Computed values

At the HSE06+D3(BJ) level, AgC2CuN2O2 (P-1, #2) shows a computed band-gap energy of 3.0 eV. According to DFT (r2SCAN), GePb4Se2Te3 (I4mm, #107) has a harmonic mean of the directional hole effective masses of 0.247 m0. At the AK13 level, ordered In0.25Al0.75P0.25As0.75 (Pmm2, #25) (-2.4% [001] uniaxial strain) shows a computed band-gap energy of 2.5 eV. According to PET-OMat-S (machine-learned potential), CoNbPtRu (Pmmm, #47) (+1.5% isotropic strain within the (001) plane) has a ΔE vs. the undeformed cell of 7.448 meV atom⁻¹ and a half-trace of the in-plane stress tensor (compression negative) of 5.373 GPa.